At the DFT-r2SCAN level, monoclinic PtSc6Se5 in No. 12 shows a solar absorptance at zero transmittance of 58 %, a T_vis of a 10 nm film of 50 %, a hyperbolic bandwidth of 0.00 eV and a mean imaginary part of the interband dielectric function from 800 to 2500 nm of 23.
At the r2SCAN+rVV10 level, monoclinic Rb2Tl2Te2Se in No. 12 shows a solar absorptance at zero transmittance of 64 %, a T_vis of a 10 nm film of 68 %, a hyperbolic bandwidth of 0.72 eV and a mean imaginary part of the interband dielectric function from 800 to 2500 nm of 12.
According to r2SCAN+rVV10, orthorhombic Tl4SeS2 in No. 63 has a solar absorptance at zero transmittance of 67 %, a T_vis of a 10 nm film of 46 %, a hyperbolic bandwidth of 0.00 eV and a mean imaginary part of the interband dielectric function from 800 to 2500 nm of 6.5.
At the DFT-r2SCAN level, hexagonal LiErGe in No. 189 shows a solar absorptance at zero transmittance of 52 %, a T_vis of a 10 nm film of 22 %, a hyperbolic bandwidth of 0.00 eV and a mean imaginary part of the interband dielectric function from 800 to 2500 nm of 11.
According to r2SCAN+U, MnNpO4 in Cmmm has a solar absorptance at zero transmittance of 77 %, a T_vis of a 10 nm film of 76 %, a hyperbolic bandwidth of 0.31 eV and a mean imaginary part of the interband dielectric function from 800 to 2500 nm of 4.7.
At the DFT-r2SCAN level, orthorhombic Ba2AgGe2Si in No. 69 shows a solar absorptance at zero transmittance of 57 %, a T_vis of a 10 nm film of 30 %, a hyperbolic bandwidth of 0.00 eV and a mean imaginary part of the interband dielectric function from 800 to 2500 nm of 16.
According to DFT-r2SCAN, hexagonal Ba5Al5P in No. 187 has a solar absorptance at zero transmittance of 49 %, a T_vis of a 10 nm film of 28 %, a hyperbolic bandwidth of 0.00 eV and a mean imaginary part of the interband dielectric function from 800 to 2500 nm of 23.
According to DFT-r2SCAN, cubic SrEuZrTiO6 in No. 216 has a solar absorptance at zero transmittance of 85 %, a T_vis of a 10 nm film of 94 % and a mean imaginary part of the interband dielectric function from 800 to 2500 nm of 2.7.